Calculated properties

Formula  Space group  Theory  Result
CaHfNi10  Pmmm  r2SCAN  m(Ca) -0.04 Bohr magnetons; m(Hf) -0.10 Bohr magnetons
RbLiTiO$_{3}$  Cmcm, no. 63  r2SCAN  formation energy from the elements -2.72 eV atom⁻¹
MgMn$_{2}$Pt$_{3}$  P4/mmm, no. 123  r2SCAN  magnitude of the spin contribution to the manganese magnetic moment in the presence of SOC 4.04 Bohr magnetons
Ti$_{6}$Rh$_{5}$Ga  Immm, no. 71  r2SCAN  plasma frequency 3.09 eV; r.m.s. Fermi speed 2.52 ×10⁵ m/s; ρ$_{0λ}$ product 15.5 ×10⁻¹⁶ Ω m²; minimum unscreened plasma frequency 2.82 eV; largest intraband plasma frequency 3.56 eV; ρ$_{0λ}$ along the best axis 12.0 ×10⁻¹⁶ Ω m²
Ce$_{2}$RuAl  P6$_{3}$cm, no. 185  r2SCAN  per-atom electron population of the occupied Ce(5d) states 2.5; occupied Ce 5d band centre relative to E$_{F}$ -2.04 eV; per-atom electron population of the occupied Ce(4f) states 1.1; occupied Ce 4f band centre relative to E$_{F}$ -0.87 eV; per-atom electron population of the occupied Ru(4d) states 7.2; occupied Ru 4d band centre relative to E$_{F}$ -2.48 eV
DyCu₃Ga₂  P6/mmm, #191  r2SCAN  CIE L* 77; color coordinate a* 0.00; CIE b* 11; C* value in CIELAB color space 11
RbK₂Au₃P₂  R-3m, #166  r²SCAN+rVV10 shifted to the HSE06 gap  refractive index for 589 nm light polarised normal to the c axis 4.12; refractive index along the c axis at 589 nm 2.97
Cu$_{3}$Au$_{8}$In$_{2}$  Cmmm, no. 65  r2SCAN  ε$_{2}$^inter(3 eV) 9.2; ε$_{2}$^inter(5 eV) 4.3